Simulation summary

Task: estimate the PBEsol result for a SrTiO3/SrSnO3 superlattice (perovskite structure, (110) orientation) (1/1 cation-layer stacking, stress-free) (remark: not checked against measurements).
Answer: energy measured from the phase-separated perovskites 0.5 SrTiO3 + 0.5 SrSnO3 58.0 meV per formula unit